Computed values

W4GeSi7 in Amm2, neutral V(W) (next to 3 Ge and 7 Si), relative to the pure elements, supercell of 36 atoms / r2SCAN / formation energy E_f: 2.73 eV
ZrTa2C3 in P-3m1, neutral Ta(Zr), relative to the pure elements, supercell of 24 atoms / RPBE (remark: doubtful: it includes the strain energy of another functional's geometry) / formation energy E_f: 0.59 eV
SnSi4C3Ge2 in Cm, neutral V(C) (next to 4 Si), relative to the pure elements, supercell of 30 atoms / PET-OMat-S (machine-learned potential) / formation energy E_f: -1.43 eV
WMo3S4Se4 in P3m1, neutral V(Mo) (site 3 of 3), relative to the pure elements, supercell of 36 atoms / MACE-MPA-0+D3(BJ) (machine-learned potential) / formation energy E_f: 4.21 eV
HfGeO4 (hafnium germanate) in Cmmm, neutral O(i), relative to the pure elements, supercell of 24 atoms / MACE-MPA-0 (machine-learned potential) / formation energy E_f: 1.52 eV
WMo3SeTe7 in P3m1, neutral W-on-Mo antisite (site 3 of 3), 36-atom cell, from the pure elements / rVV10 / formation energy E_f: 0.51 eV
GeS (germanium(II) sulfide) in R3m, neutral H(i), 32-site supercell, μ_Ge at the Ge-rich limit / PBEsol (remark: doubtful) / formation energy E_f: 1.43 eV
WMo3Se8 in P-6m2, neutral O interstitial, 36-atom cell, from the pure elements / rev-vdW-DF2 (remark: doubtful: the cells may differ in a second way, such as a distortion that only some of them made, so their differences needn't come from the stated change) / formation energy E_f: 0.01 eV